r2SCAN+rVV10 predicts that a freestanding HfO₂ membrane with (-101) faces and 8 cation layers, derived from the monoclinic P21/c polymorph (O → 2 F substitution, 2 per 35 Å² on each side) (remark: not checked against measurements; the k-mesh can miss a band edge) has an E_vac − E_VBM averaged over both surfaces of 9.30 eV, an electron affinity χ (two-surface average) of 4.61 eV and a calculated bandgap energy (counting any surface states) of 4.69 eV.
one-shot HSE06 on r2SCAN+rVV10 orbitals and geometries gives an unsupported (100) nanosheet comprising 6 cationic layers of antipolar Pbca-ZrO₂ (reference cell for hkl: 10.1 × 5.3 × 5.1 Å, adsorbate loading per face: 1 H₂O per 27 Å²) (remark: this method missed its lab check; sensitive to the arrangement of H; the k-mesh can miss a band edge) an ionization energy from the bulk VBM averaged over both surfaces of 7.78 eV.
r2SCAN+rVV10 gives a free-standing (001) slab of polar orthorhombic (Pca21) Hf₀.₅Zr₀.₅O₂ with 6 cation layers (polarization along c, Hf and Zr on alternating planes, (1×2) surface cell of 53 Å² with 2 OH⁻ bound to the positive side and 2 H⁺ to the negative side) (remark: not checked against measurements; sensitive to the arrangement of H; the k-mesh can miss a band edge) an ionization potential E_vac − E_VBM at the positively polarized surface of 6.86 eV, an ionisation energy I of the surface with negative bound charge of 5.89 eV, a χ (P⁺ surface) of 2.65 eV, an EA (negative polar face) of 1.69 eV and a calculated bandgap energy (counting any surface states) of 4.21 eV.